DFT results

crystal & symmetry & system & functional & remark & ΔH$_f$ [eV per atom] \\
\hline
ordered ZrIrGa$_{0.5}$Al$_{0.5}$ & #187 & - & PBEsol & doubtful: it relaxed to a cell whose proportions differ from the given one's by over 8% & -0.8 \\
PtCo$_3$Ir & #160 & - & PBEsol & - & 0.0 \\
CuAu$_2$Ge$_4$ & #166 & - & r2SCAN+rVV10 & - & 0.2 \\
InAg$_2$Au$_2$ & #15 & - & r2SCAN+SOC & doubtful: it includes the strain energy of another functional's geometry & -0.1 \\
MoV$_3$C$_4$ & #123 & - & MACE-MPA-0 (machine-learned potential) & - & -0.3 \\
NbCrPt14 & P-1 & - & SevenNet-0 (machine-learned potential) & - & -0.3 \\
YCa$_2$O$_3$ & #164 & - & PBEsol & - & -3.0 \\
tin carbide (SnC) & #160 & - & SG4 & - & 0.7 \\
Ga$_3$PtY$_4$ & #44 & - & LDA & doubtful: it includes the strain energy of another functional's geometry & -0.8 \\
AuAg$_3$Ti$_3$ & #63 & Cmcm-type order, 56% pairs of dissimilar atoms & MACE-MPA-0 (machine-learned potential) & - & -0.1 \\
Al$_4$Co$_5$Ti & #123 & - & PBEsol & - & -0.6 \\
SnIrRuMg & #216 & - & PBEsol & - & -0.3 \\
TiAu2In & P4/mmm & - & HSE06 & - & -0.3 \\
Al$_2$In$_4$N$_3$P$_3$ & #156 & - & PET-OMat-S (machine-learned potential) & - & -0.2 \\
Ni$_3$Co$_3$WTa & #38 & - & r2SCAN+rVV10 & doubtful: it includes the strain energy of another functional's geometry & -0.1 \\
Sc3Ni2Al & P4/mmm & - & HSE06 & - & -0.5 \\
Nb$_5$Ge & #189 & - & PBEsol & - & 0.1 \\
ordered K$_{1.5}$Rb$_{1.5}$H$_2$Br & #5 & - & r2SCAN+D4+SOC & - & -0.9 \\
CoAuCl$_3$ & #36 & - & PET-OMat-S+D3(BJ) (machine-learned potential) & - & -0.5 \\
K5AuO2Se & P4/mmm & - & SCAN & doubtful: it includes the strain energy of another functional's geometry & -1.3 \\
ZnCuP$_2$O$_7$ & #15 & - & SevenNet-l3i5 (machine-learned potential) & - & -1.8 \\
Al$_3$Cu$_2$Co & #123 & - & SevenNet-0 (machine-learned potential) & doubtful: it relaxed to a cell whose proportions differ from the given one's by over 8% & -0.4 \\
ordered Pb$_2$ZnSe$_{1.5}$Te$_{1.5}$ & #12 & - & LDA & doubtful: it includes the strain energy of another functional's geometry & -0.3 \\
Ni$_5$Zn & #191 & - & PBEsol & - & 0.2 \\
Ga$_3$Co$_2$Mn & #123 & - & SevenNet-0 (machine-learned potential) & doubtful: it relaxed to a cell whose proportions differ from the given one's by over 8% & -0.2 \\
FeCo7 & Fm-3m & - & r2SCAN & - & 0.0 \\
Zn$_8$Y$_3$Ca & #160 & - & PBEsol & - & -0.3 \\
Ta$_2$MgB$_6$ & #191 & - & GAM & - & -0.6 \\
GaRe$_5$ & #65 & - & r2SCAN & - & 0.2 \\
Cd$_4$PbSe$_5$ & #160 & - & TPSS & doubtful: it includes the strain energy of another functional's geometry & -0.5 \\
Cu$_2$Cr & #139 & - & HSE06 & - & 0.2 \\
CI$_3$F$_3$Sn & #12 & - & LDA & doubtful: it includes the strain energy of another functional's geometry & -1.2 \\